Simulation summary

- rhombohedral Al2 La1 O6 Sc1 [R32]: MACE-MPA-0 (machine-learned potential) wavenumber of the lowest-lying optical phonon at the Brillouin zone centre (negative if imaginary) -226.9 cm-1
- fluorite-type nickel disilicide, biaxial ε∥ = +2.4%, (001) plane: MACE-MPA-0 (machine-learned potential) wavenumber of the lowest-lying optical phonon at the Brillouin zone centre (negative if imaginary) 244.1 cm-1
- δ-AuSn, shear strain of +3% between the [0001] and [11-20] directions: PET-OMat-S (machine-learned potential) wavenumber of the lowest-lying optical phonon at the Brillouin zone centre (negative if imaginary) 43.27 cm-1
- rhombohedral ordered Mg0.25Hg0.75S0.75Se0.25 [R3m]: PET-OMat-S (machine-learned potential) wavenumber of the lowest-lying optical phonon at the Brillouin zone centre (negative if imaginary) 20.97 cm-1